Simulation summary

CH2CCC* → CH2C* + C2* on Ni/Si-terminated NiSi(111) with 13.0 Si/nm² preadsorbed, 1.16 nm² cell by r2SCAN+rVV10//rev-vdW-DF2 (remark: the same calculation in rev-vdW-DF2 missed its lab check on clean surfaces' barriers; the clean surface was searched harder than the layer) → change in transition-state energy from the clean surface, with both energies relative to the gas 0.79 eV
2×1-reconstructed Si(001), otherwise H-terminated, reaction SiHCl(g) → SiHCl* (addition to dangling bonds; the Si atom bridges the two sites) at the two atoms of one dimer (bare Si and bare Si), 2.36 nm² cell by HSE06-D3(BJ)//r2SCAN+rVV10 (remark: not checked against measurements; one of the step's bonds has already formed) → adsorption energy prior to reaction, negative for binding -2.20 eV
aqueous-phase Si–H bond breaking induced by F⁻ in the Si(SiH3)(OH)2–H cluster representing Si, 3 further explicit waters, etchant at 1 mol/L, an alternative to the lowest path found, associative path by ωB97M-V/SMD//B3LYP-D4 (remark: this method missed its lab check) → Gibbs free energy of activation ΔG‡ at 25 °C for the greatest climb from the reactants or any previously reached minimum 71.5 kJ mol⁻¹
amorphous In-Zn oxide (In:Zn = 1:3), O atom (bonded to 1 In and 3 Zn; 3.28 Å from the defect) (the lower in coupling of 2 such) at an O vacancy holding one H (charge -1; as H on metal; the missing O was bonded to 4 Zn; nearest metals Zn at 1.3 Å, Zn at 1.7 Å, Zn at 1.7 Å, Zn at 2.8 Å and In at 3.3 Å) by LAK on r2SCAN geometries (remark: such values missed their lab check; a learned potential made the glass; it may ionize in a larger cell; metals trap two of the electrons, and in HSE06 such forms are almost never as stable as charge +1; includes a lasting rearrangement of the glass) → ¹⁷O quadrupole coupling C_Q (eQV_zz/h) -2.69 MHz
single Zr adatom on a free-standing pristine 1T-PtS2 monolayer by RPBE on r2SCAN+rVV10 geometries (remark: not checked against measurements; a trap on the path costs more to leave) → trans-sheet penetration energy barrier measured from the as-landed position 0.46 eV
clean Pt(111) surface, tetrakis(dimethylamido)hafnium adsorbed on a full inhibitor layer of (dimethylamino)trimethylsilane (bound by SiMe3(NMe2) → SiC5H14N* + ½ H2; 1.8 per nm²), less one molecule per cell,, 1.67 nm² cell, gas at 10 Pa by transition-state theory on rev-vdW-DF2//r2SCAN+rVV10 (remark: not checked against measurements; with estimated vibrations) → lg θeq for molecular adsorption at 250 °C, with no reactions considered 0.0
reaction Mo((CH3)3CN)2(N(CH3)2)2(g) + 24 N2O(g) → Mo(s) + 12 CO2(g) + 15 H2(g) + 26 N2(g) by ωB97M-V with measured sublimation enthalpies (remark: this method missed its lab check) → ΔrH(298 K) -69.16 eV
amorphous In-Ga-Zn-O (In:Ga:Zn = 5:1:3), Ga atom (bonded to 4 O; 2.38 Å from the defect) at interstitial H (charge -1; as a hydroxyl; nearest metals Ga at 2.4 Å, In at 2.4 Å, In at 2.7 Å, Ga at 2.9 Å and In at 2.9 Å) by r2SCAN (remark: not checked against measurements; a learned potential made the glass; the structure isn't a minimum in HSE06; metals trap two of the electrons, and in HSE06 such forms are almost never as stable as charge +1; includes a lasting rearrangement of the glass; without the cell's charged background, about 0.2 eV higher per unit of positive charge; with the core hole its sign may differ) → ΔEB(Ga 1s, initial state) with respect to the pristine-film Ga average 0.03 eV, change in the atom's initial-state Ga 1s binding energy on introducing the defect -0.13 eV
SiOCH model surface of methylated a-SiO2 (2.8 Si-CH3/nm², 1.4 OH/nm²), reaction O-H* + BuCCH → O-(BuCCH·H)* (BuCCH = 1-hexyne), 1.45 nm² cell, gas at 10 Pa by transition-state theory on HSE06-D3(BJ)//r2SCAN+rVV10 (remark: r2SCAN+rVV10 missed its lab check on sticking probabilities; one patch of a glass that a learned potential made; the slab may have a lower form) → log10 of net reaction events per site per second at 150 °C, disregarding competing reactions -16.3, log10 of net reaction events per site per second at 250 °C, disregarding competing reactions -13.4, log10 of net reaction events per site per second at 350 °C, disregarding competing reactions -11.4, log10 of net reaction events per site per second at 450 °C, disregarding competing reactions -10.0
a-SiN:H with 20 at.% H (Si44N62H26 model), one Ar atom, at one cell's bottleneck, in a ring of 7 Si and 7 N atoms, centred 1.12 Å from the nearest atom of the undisturbed glass, closest contact Ar to H 2.01 Å by PBE0-D3(BJ) on r2SCAN+rVV10 geometries (remark: not checked against measurements; the glass is a bond-switching model) → energy barrier for permeation from the gas phase to the highest saddle point on the most favourable path through the glass 5.10 eV, diffusion activation energy ED (maximum along the most favourable pathway through the glass, measured from the most stable site) 4.71 eV
gas-phase protolysis Mo(CH2CHCH2)Cp(CO)2 + HCl → MoCpCl(CO)2 + CH3CHCH2 by transition-state theory with Eckart tunneling on ωB97M-V//ωB97X-D3(BJ) (remark: this method missed its lab check on rates) → log10 of the per-collision reaction probability at 100 °C in the high-pressure limit -15.9, log10 of the per-collision reaction probability at 200 °C in the high-pressure limit -13.4, log10 of the per-collision reaction probability at 300 °C in the high-pressure limit -11.8, log10 of the per-collision reaction probability at 400 °C in the high-pressure limit -10.7
S substituting for Ni at the Σ7 (321)[-111] symmetric tilt grain boundary in CsCl-type NiAl, substituting on the most open Ni site, one solute atom per 0.92 nm² by r2SCAN (remark: not checked against measurements) → segregation energy from substitutional solution in the NiAl bulk (negative when the solute is bound) -1.66 eV